Calculations on the N_{C} defect in 3C-silicon carbide (6.25% N) with PBEsol yield a calculated widest gap near the Fermi level of 1.072 eV and a calculated gap between filled and empty levels of 0.000 eV. Experiment gives undoped SiC (3C, F-43m) a band gap of 2.23 eV (300 K).
With PBE+D3(BJ), we obtain for the Sb_{Te} defect (next to 3 Mo) in MoS2Te2W in #156 (1 in 8) a calculated widest gap near the Fermi level of 0.333 eV and a calculated gap between filled and empty levels of 0.000 eV.